[r2SCAN] ScZrCu₂ in P4/mmm, tetragonal: imaginary part of the dielectric constant due to interband transitions at 0.5 eV = 81, imaginary part of the dielectric constant due to interband transitions at 0.75 eV = 60, imaginary part of the dielectric constant due to interband transitions at 1 eV = 31, imaginary part of the dielectric constant due to interband transitions at 1.25 eV = 17, imaginary part of the dielectric constant due to interband transitions at 1.5 eV = 15, imaginary part of the dielectric constant due to interband transitions at 2 eV = 11
[r2SCAN+rVV10] HoTe₃ (holmium tritelluride) in Cmcm, orthorhombic: imaginary part of the dielectric constant due to interband transitions at 3 eV = 7.7, imaginary part of the dielectric constant due to interband transitions at 5 eV = 11
[r2SCAN] Pd3CuAl2 in P4/mmm: imaginary part of the dielectric constant due to interband transitions at 3 eV = 7.1, imaginary part of the dielectric constant due to interband transitions at 5 eV = 4.9
[r2SCAN] Sr₃Ag₂Ga₄ in C2/m, monoclinic: imaginary part of the dielectric constant due to interband transitions at 0.5 eV = 50, imaginary part of the dielectric constant due to interband transitions at 0.75 eV = 46, imaginary part of the dielectric constant due to interband transitions at 1 eV = 28, imaginary part of the dielectric constant due to interband transitions at 1.25 eV = 26, imaginary part of the dielectric constant due to interband transitions at 1.5 eV = 23, imaginary part of the dielectric constant due to interband transitions at 2 eV = 12
[r2SCAN] Cu₂PdSnS₄ in I-42m, tetragonal: imaginary part of the dielectric constant due to interband transitions at 3 eV = 4.1, imaginary part of the dielectric constant due to interband transitions at 5 eV = 6.9
[r2SCAN] Sc₆NiRu₅ in Immm, orthorhombic: imaginary part of the dielectric constant due to interband transitions at 0.5 eV = 51, imaginary part of the dielectric constant due to interband transitions at 0.75 eV = 20, imaginary part of the dielectric constant due to interband transitions at 1 eV = 11, imaginary part of the dielectric constant due to interband transitions at 1.25 eV = 9.9, imaginary part of the dielectric constant due to interband transitions at 1.5 eV = 9.8, imaginary part of the dielectric constant due to interband transitions at 2 eV = 10
[r2SCAN] Fe₃CuAl₄ in P4/mmm, tetragonal: imaginary part of the dielectric constant due to interband transitions at 3 eV = 11, imaginary part of the dielectric constant due to interband transitions at 5 eV = 11
[r2SCAN] Sc₃RhPt₂ in Cmmm, orthorhombic: imaginary part of the dielectric constant due to interband transitions at 3 eV = 4.8, imaginary part of the dielectric constant due to interband transitions at 5 eV = 15
[r2SCAN] Rh₇Ga in Fm-3m, cubic: imaginary part of the dielectric constant due to interband transitions at 3 eV = 13, imaginary part of the dielectric constant due to interband transitions at 5 eV = 5.1
[r2SCAN] PtCu2Zn5 in I4/mmm: imaginary part of the dielectric constant due to interband transitions at 0.5 eV = 132, imaginary part of the dielectric constant due to interband transitions at 0.75 eV = 50, imaginary part of the dielectric constant due to interband transitions at 1 eV = 21, imaginary part of the dielectric constant due to interband transitions at 1.25 eV = 14, imaginary part of the dielectric constant due to interband transitions at 1.5 eV = 9.7, imaginary part of the dielectric constant due to interband transitions at 2 eV = 9.3
[r2SCAN] Sc₂SnO₂ in I4/mmm, tetragonal: imaginary part of the dielectric constant due to interband transitions at 3 eV = 7.4, imaginary part of the dielectric constant due to interband transitions at 5 eV = 5.1
[r2SCAN] FrAuGa in Cmce, orthorhombic: imaginary part of the dielectric constant due to interband transitions at 0.5 eV = 19, imaginary part of the dielectric constant due to interband transitions at 0.75 eV = 37, imaginary part of the dielectric constant due to interband transitions at 1 eV = 22, imaginary part of the dielectric constant due to interband transitions at 1.25 eV = 32, imaginary part of the dielectric constant due to interband transitions at 1.5 eV = 14, imaginary part of the dielectric constant due to interband transitions at 2 eV = 12
[r2SCAN] YSc₄O in Cmcm, orthorhombic: imaginary part of the dielectric constant due to interband transitions at 0.5 eV = 52, imaginary part of the dielectric constant due to interband transitions at 0.75 eV = 36, imaginary part of the dielectric constant due to interband transitions at 1 eV = 26, imaginary part of the dielectric constant due to interband transitions at 1.25 eV = 21, imaginary part of the dielectric constant due to interband transitions at 1.5 eV = 17, imaginary part of the dielectric constant due to interband transitions at 2 eV = 16
[r2SCAN] Cu2Si in P-62m: imaginary part of the dielectric constant due to interband transitions at 0.5 eV = 134, imaginary part of the dielectric constant due to interband transitions at 0.75 eV = 75, imaginary part of the dielectric constant due to interband transitions at 1 eV = 43, imaginary part of the dielectric constant due to interband transitions at 1.25 eV = 32, imaginary part of the dielectric constant due to interband transitions at 1.5 eV = 24, imaginary part of the dielectric constant due to interband transitions at 2 eV = 21
[r2SCAN+rVV10] La4AsP2O in Cmcm: imaginary part of the dielectric constant due to interband transitions at 3 eV = 7.5, imaginary part of the dielectric constant due to interband transitions at 5 eV = 6.4
[r2SCAN] Au8GaSi2 in C2/m: imaginary part of the dielectric constant due to interband transitions at 0.5 eV = 110, imaginary part of the dielectric constant due to interband transitions at 0.75 eV = 89, imaginary part of the dielectric constant due to interband transitions at 1 eV = 67, imaginary part of the dielectric constant due to interband transitions at 1.25 eV = 54, imaginary part of the dielectric constant due to interband transitions at 1.5 eV = 40, imaginary part of the dielectric constant due to interband transitions at 2 eV = 19
[r2SCAN] SrPd₆Al₁₂ in R-3m, rhombohedral: imaginary part of the dielectric constant due to interband transitions at 3 eV = 17, imaginary part of the dielectric constant due to interband transitions at 5 eV = 5.9
[r2SCAN] CoNi3Cu in R3m: imaginary part of the dielectric constant due to interband transitions at 3 eV = 12, imaginary part of the dielectric constant due to interband transitions at 5 eV = 4.1
[r2SCAN] Ba₂Pt₆GeSb in R-3m, rhombohedral: imaginary part of the dielectric constant due to interband transitions at 3 eV = 12, imaginary part of the dielectric constant due to interband transitions at 5 eV = 5.7
[r2SCAN+rVV10] Ti₂IrS₆ in C2/m, monoclinic: imaginary part of the dielectric constant due to interband transitions at 3 eV = 8.4, imaginary part of the dielectric constant due to interband transitions at 5 eV = 9.5
[r2SCAN] Pd₅SnBi in P4/mmm, tetragonal: imaginary part of the dielectric constant due to interband transitions at 0.5 eV = 72, imaginary part of the dielectric constant due to interband transitions at 0.75 eV = 44, imaginary part of the dielectric constant due to interband transitions at 1 eV = 37, imaginary part of the dielectric constant due to interband transitions at 1.25 eV = 36, imaginary part of the dielectric constant due to interband transitions at 1.5 eV = 35, imaginary part of the dielectric constant due to interband transitions at 2 eV = 19
[r2SCAN] Rh₂Al in Pnma, orthorhombic: imaginary part of the dielectric constant due to interband transitions at 3 eV = 14, imaginary part of the dielectric constant due to interband transitions at 5 eV = 5.5
[r2SCAN+rVV10] Ba₂Au₃ZnBi₄ in P-4m2, tetragonal: imaginary part of the dielectric constant due to interband transitions at 0.5 eV = 45, imaginary part of the dielectric constant due to interband transitions at 0.75 eV = 27, imaginary part of the dielectric constant due to interband transitions at 1 eV = 18, imaginary part of the dielectric constant due to interband transitions at 1.25 eV = 20, imaginary part of the dielectric constant due to interband transitions at 1.5 eV = 20, imaginary part of the dielectric constant due to interband transitions at 2 eV = 17
[r2SCAN] Mg₂AuGa in P2₁/m, monoclinic: imaginary part of the dielectric constant due to interband transitions at 0.5 eV = 97, imaginary part of the dielectric constant due to interband transitions at 0.75 eV = 41, imaginary part of the dielectric constant due to interband transitions at 1 eV = 27, imaginary part of the dielectric constant due to interband transitions at 1.25 eV = 20, imaginary part of the dielectric constant due to interband transitions at 1.5 eV = 19, imaginary part of the dielectric constant due to interband transitions at 2 eV = 18
[r2SCAN] Ta₃NbW₂ in P4/mmm, tetragonal: imaginary part of the dielectric constant due to interband transitions at 3 eV = 17, imaginary part of the dielectric constant due to interband transitions at 5 eV = 22
[r2SCAN] ZrNbAl₂ in P4/mmm, tetragonal: imaginary part of the dielectric constant due to interband transitions at 3 eV = 17, imaginary part of the dielectric constant due to interband transitions at 5 eV = 9.7
[r2SCAN] Au₃InSb in Cmcm, orthorhombic: imaginary part of the dielectric constant due to interband transitions at 0.5 eV = 34, imaginary part of the dielectric constant due to interband transitions at 0.75 eV = 42, imaginary part of the dielectric constant due to interband transitions at 1 eV = 36, imaginary part of the dielectric constant due to interband transitions at 1.25 eV = 29, imaginary part of the dielectric constant due to interband transitions at 1.5 eV = 28, imaginary part of the dielectric constant due to interband transitions at 2 eV = 20
[r2SCAN] LaAu₂Zn₅ in Immm, orthorhombic: imaginary part of the dielectric constant due to interband transitions at 3 eV = 8.5, imaginary part of the dielectric constant due to interband transitions at 5 eV = 6.5
[r2SCAN] TiMnCo₂Ir₂In₂ in P-4m2, tetragonal: imaginary part of the dielectric constant due to interband transitions at 3 eV = 23, imaginary part of the dielectric constant due to interband transitions at 5 eV = 9.0
[r2SCAN] ScB₂C₂ in Pbam, orthorhombic: imaginary part of the dielectric constant due to interband transitions at 0.5 eV = 11, imaginary part of the dielectric constant due to interband transitions at 0.75 eV = 6.8, imaginary part of the dielectric constant due to interband transitions at 1 eV = 5.5, imaginary part of the dielectric constant due to interband transitions at 1.25 eV = 4.2, imaginary part of the dielectric constant due to interband transitions at 1.5 eV = 4.9, imaginary part of the dielectric constant due to interband transitions at 2 eV = 5.7
[r2SCAN] BaRh2In2 in I4/mmm: imaginary part of the dielectric constant due to interband transitions at 3 eV = 7.0, imaginary part of the dielectric constant due to interband transitions at 5 eV = 3.6
[r2SCAN] NdAuAs₂ in Pnma, orthorhombic: imaginary part of the dielectric constant due to interband transitions at 0.5 eV = 13, imaginary part of the dielectric constant due to interband transitions at 0.75 eV = 19, imaginary part of the dielectric constant due to interband transitions at 1 eV = 13, imaginary part of the dielectric constant due to interband transitions at 1.25 eV = 17, imaginary part of the dielectric constant due to interband transitions at 1.5 eV = 19, imaginary part of the dielectric constant due to interband transitions at 2 eV = 20